Computed values

Compound & Symmetry & System & Functional & Remark & Result \\
\hline
NbMnN & I41md & - & PET-OMat-S (machine-learned potential) & doubtful: it relaxed to a cell whose proportions differ from the given one's by over 8% & ΔE$_{f}$ -0.43 eV/atom \\
GeS & - & sheet & DFT (PBE) & doubtful & hole eff. mass (directional harmonic avg.) 0.778 m_0 \\